compound  symmetry  case  method  remark  result  experiment
wurtzite magnesium telluride  -  -  DSH  -  computed widest gap in the density of states around E_F 3.965 eV; computed gap between the highest occupied and lowest unoccupied levels 3.965 eV  band gap = 3.49 eV (β, wurtzite, direct)
orthorhombic BiSc5Te4  Immm, #71  -  GGA-PBEsol  -  lowest optical phonon frequency at Γ (imaginary shown as negative) -25.76 cm^-1  -
Hf2TaS2Se4  P3m1  neutral Ta-on-Hf antisite (next to 3 S and 3 Se), 36-atom cell, from the pure elements  rev-vdW-DF2  doubtful: it includes the strain energy of another functional's geometry  E_form 1.90 eV  -
tetragonal Al5CuRu4  P4/mmm, #123  (110) surface plane, 8.5 Å film  BEEF-vdW  -  density of electronic states g(E) within roughly 0.2 eV on either side of the Fermi level 0.676 states/eV per atom  -
monoclinic Sn2Pb2SeTe3  C2/m, #12  -  r²SCAN  -  E_form -0.41 eV atom⁻¹  -
cubic RuMn15N16  Im-3m, #229  -  r²SCAN  not the ground state  lattice parameter a 8.427 Å  -
orthorhombic Al6Cu5Rh  Cmmm, #65  -  PET-OMat-S (machine-learned potential)  -  E_form -0.35 eV atom⁻¹  -
monoclinic magnesium sesquicarbide  C2/m, #12  (010) surface plane, 14.0 Å film  r2SCAN+rVV10  -  ionization energy 4.31 eV  -